Crystal, Symmetry, Functional, Calculated bandgap [eV]
Ga24Zn24AsO24N23, Cm, r2SCAN meta-GGA, 0.4